When Fe3Co6Ni2Pd4 (space group P1) is calculated with HSEsol (remark: doubtful: it includes the strain energy of another functional's geometry), the energy relative to the Cm ordering with 67% unlike pairs is -7.777 meV per atom.

We ran DFT (PBEsol) on TiB12 (space group Fm-3m) and found that its volume is 7.5 Å^3/atom.

When NiPd5In4 (space group C2/m) (on the lattice of NiAu5In4) is calculated with PET-OMat-S (machine-learned potential), the Hill shear modulus is 21.96 GPa, the Young's modulus (Voigt–Reuss–Hill average) is 58.23 GPa, the Hill-averaged Poisson ratio is 0.326, the longitudinal sound speed in the polycrystalline material is 3.209 km s⁻¹, the transverse elastic wave velocity in the polycrystal is 1.632 km s⁻¹ and the Debye temperature derived from elastic moduli is 196.9 K.

When BaAgBr₆ (space group R-3m) is calculated with PBEsol+D3(BJ), the electronic DOS in a window of about ±0.2 eV centered on the Fermi energy is 0.445 states/eV per atom.

When Sr₃NiN₂O (space group P4/mmm) (+0.75% biaxial strain parallel to (001)) is calculated with hybrid DFT (HSE06), the calculated band gap is 2.55 eV.

We ran DFT (PBEsol) on In₃VO₄ (space group Imm2) and found that its volume is 17.9 Å^3/atom.

When MoWGe₂Si₂ (space group C2/m) (at a pressure of 2.5 GPa) is calculated with DFT (PBEsol), the electronic DOS in a window of about ±0.2 eV centered on the Fermi energy is 0.134 states/eV per atom.

When KBiSTe (space group Cm) is calculated with PET-OMAD-S+D3(BJ) (machine-learned potential), the transverse elastic wave velocity in the polycrystal is 1.564 km s⁻¹ and the Debye temperature derived from elastic moduli is 167.5 K.

We ran PET-OMat-S+D3(BJ) (machine-learned potential) on Li2ZnSiTe4 (space group I-4) and found that its lowest zone-centre optic mode frequency (negative when imaginary) is 42.02 cm-1.

When corundum-type Mg4Ta2O9 (space group P-3c1) (-2% biaxial strain in the (11-20) plane) is calculated with DFT (PBEsol), the (11-20) out-of-plane strain is 1.482 %.

We ran HSEsol on CTe₂ (carbon ditelluride) (space group Pbcn) (+1.6% biaxial strain parallel to (001)) (remark: doubtful) and found that its electron effective mass is 0.76 m_0.

We ran HSE06+D3(BJ) on XeC₂O₄F₂ (space group C2/m) and found that its calculated minimum direct band gap is 4.924 eV.

When K₃TaSeTe₃ (space group R3m) is calculated with PET-OMat-S (machine-learned potential), the volume is 39.3 Å^3/atom.

We ran DFT (LDA) on Cs₂FeBrF₆ (space group I4/mmm) and found that its net spin moment is 0.50 μB per atom.

When ZnHfO3 (space group R-3) (on the lattice of ZnTiO3) is calculated with DFT (PBEsol), the incompressibility is 279 GPa.

We ran rMS-RPBEl on BaAuAl (space group Pnma) and found that its electronic DOS in a window of about ±0.4 eV centered on the Fermi energy is 0.569 states/eV per atom.

When Nb₃Ru₆AlNi₂ (space group Immm) (using the Nb₃Ru₆Ti₂Al cell parameters) is calculated with hybrid DFT (HSE06), the calculated band gap is 0.00 eV.

We ran hybrid DFT (HSE06) on SiC (space group P-3m1) (remark: doubtful) and found that its calculated band gap is 2.08 eV. As measured, SiC (4H, P63mc) has a band gap of 3.1 eV (298 K).

When ZrSi₄C₄Sn (space group Cm) is calculated with DFT (PBEsol), the mean distance between the zirconium site and the 4 closest atoms is 2.613 angstrom.

When TaNb₂Cr₂N₅ (space group Imm2) is calculated with DFT (r2SCAN), the net spin moment is 0.51 μB per atom.

We ran hybrid DFT (HSE06) on rhombohedral BiAlO₃ (space group R3c) and found that its electron effective mass is 0.36 m_0.

When Ba₂Au₂Te₂Se (space group C2/m) is calculated with sX-LDA, the calculated minimum direct band gap is 1.234 eV.

We ran MACE-MPA-0+D3(BJ) (machine-learned potential) on C₁₂H₁₀Br₂ZnN₂O₄ (space group P-1) and found that its Hill shear modulus is 9.02 GPa, its Young's modulus (Voigt–Reuss–Hill average) is 23.96 GPa and its Hill-averaged Poisson ratio is 0.328.

We ran DFT (PBEsol) on α-Ga2O3 (space group R-3c) (+1.5% shear strain between [0001] and [11-20]) and found that its total energy per atom referenced to zero strain is 0.556 meV per atom and its shearing stress (τ) is 1.205 GPa.